Calculations on Ba4RhAu intermetallic in P4/mmm with PET-OMat-S (machine-learned potential) yield a single-crystal elastic constant C11 of 32.51 GPa, a single-crystal elastic constant C12 of 29.65 GPa, a single-crystal elastic constant C13 of 10.05 GPa, a single-crystal elastic constant C33 of 49.64 GPa, a single-crystal elastic constant C44 of -3.76 GPa and a highest Γ-point phonon frequency of the simulation cell of 102.1 cm⁻¹. With rSCAN, we obtain for Cu2PtY3CdMg2 in Amm2 (remark: doubtful: it includes the strain energy of another functional's geometry) a ΔHf of -0.49 eV atom⁻¹. With optB88-vdW, we obtain for MoCo3 in Pmmn a net magnetic moment μ of 0.32 Bohr magnetons per atom. Calculations on Hf substituting for Nb (8-fold site) in Nb5W4 in I4/mmm (1 in 15) with MS0 yield an average DOS within approximately ±0.4 eV of the Fermi level of 0.832 states/eV per atom. With rev-vdW-DF2, we obtain for the (0001) surface of Mg3Ni2In2 in R-3m (13.9 Å film) a work function Φ of 2.99 eV. Calculations on a neutral Sn vacancy in AgSn2 in I4/mmm (27-atom cell) with HSE yield an average DOS within approximately ±0.4 eV of the Fermi level of 0.357 states/eV per atom. With r²SCAN, we obtain for FeCoPt4Ni4 intermetallic in P4mm a net magnetic moment μ of 0.98 Bohr magnetons per atom. With r²SCAN, we obtain for Te substituting for P (site 2 of 6) in WMo3P6As2 in Cm (1 in 18) an a of 11.43 Å, a b lattice parameter of 3.206 Å, a lattice parameter c of 10.23 Å, an average distance from the dopant site to its 5 nearest neighbors of 2.609 Å and a change in average atomic volume of 1.997 %.